DFT (PBEsol) predicts that ordered Ta0.75Nb0.25NO in Cm has a calculated bandgap of 2.02 eV.
r2SCAN+D3(BJ) predicts that AuSiSr in P63/mmc has a calculated bandgap of 0.00 eV.